1. ScZrN [P-6m2], -1.5% biaxial strain in the (11-20) plane: PET-MAD-S 1.6 (machine-learned potential) energy relative to the unstrained cell 6.193 meV/atom, mean in-plane stress, positive in tension -4.220 GPa